Calculated properties

Q: What does harmonic transition-state theory on rev-vdW-DF2 give for *CH3OH → *CH2OH + *H on CH2CHCH2*-precovered Ir(111), 2.9 CH2CHCH2* nm⁻² (1.03 nm² surface supercell) (remark: this method missed its lab check on clean surfaces' barriers)?
A: The log10 k_fwd (s⁻¹) at 200 °C is 4.3, the log10 k_fwd (s⁻¹) at 300 °C is 5.6, the log10 k_fwd (s⁻¹) at 400 °C is 6.5, the log10 k_b (s⁻¹ per site, unit coverages) at 300 °C is 5.9 and the log10(reaction probability per collision from the gas) at 300 °C, site blocking by the layer ignored is -5.8.

Q: What does PBEsol ΔSCF on r2SCAN+rVV10 geometries give for an N atom (in C4H13N2Si; bonded to 2 C and Si) of the adsorbed product of the step O-H* + SiH(NMe2)3 → O-SiH(NMe2)2* + HNMe2 on hydroxylated wurtzite ZnO(10-10) (OH_t 3.0 nm⁻², OH_br 3.0 nm⁻², H2O 3.0 nm⁻²) (at a coverage of 0.75/nm²) (remark: its lab check passed, but had no case like this; the product may have lower forms)?
A: The BE(N 1s) relative to E_vac of the surface prior to adsorption (single-line experimental calibration) is 403.32 eV.